{"compound": "amorphous InGaZnO4", "system": "O atom (of a hydroxyl; neighbours Zn at 2.05 Å (which has 4 O), Zn at 2.09 Å (5 O), In at 2.28 Å (6 O); H at 0.971 Å; 0.97 Å from the defect) at interstitial H (charge +1; as a hydroxyl; nearest metals Zn at 2.3 Å, Zn at 2.3 Å, Zn at 2.5 Å, In at 2.6 Å and Ga at 2.9 Å), 1 eV broadening, energy scale calibrated to ZnO's measured peak", "method": "LAK with a full core hole on r²SCAN geometries", "remark": "not checked against measurements; a learned potential made the glass", "peak cross-section of the O K-edge absorption (1st of 2 peaks) [Mb]": 1.70, "peak cross-section of the O K-edge absorption (2nd of 2 peaks) [Mb]": 0.46}